DFT results

At the optB88-vdW level, the Sn_Ge defect (4-fold site) in La2AgZn4Ge3 (C222) (1/9 substitution) (remark: doubtful: it includes the strain energy of another functional's geometry) shows a substitutional energy of 0.08 eV.